When an O atom (bonded to 2 In and 1 Ga at 1.79 to 2.12 Å) in amorphous InGaZnO4 of low density (5.24 g/cm³) (defect-free, quenched sample 3) is calculated with r²SCAN with semicore states (remark: such values missed their lab check; a learned potential made the glass), the C_Q(¹⁷O) is 5.07 MHz.